Simulation summary

[PBEsol] Si: the Si(001) surface with 2 B, 1 P and 2 H added, and 2 Si removed, structure 4d4708: total energy change from the initial state = -3.71 eV
[r2SCAN+D4] CdClF in No. 129: volume per atom = 17 Å^3/atom